DFT results

Formula & Symmetry & Method & Remark & Formation energy [eV/atom] \\
\hline
ordered Ta0.5Nb1.5AsBi & Pmm2 & SevenNet-l3i5 (machine-learned potential) & doubtful: it relaxed to a cell whose proportions differ from the given one's by over 8% & -0.1 \\
ordered ZnSe0.75Te0.25 & Pmm2 & PBEsol & - & -0.6 \\